First-principles data

At the PBEsol level, a (010)-oriented BaZnIn surface (C2/m) (slab thickness = 10.0 Å) shows a DOS within ~0.2 eV of E_F of 0.687 states/eV per atom.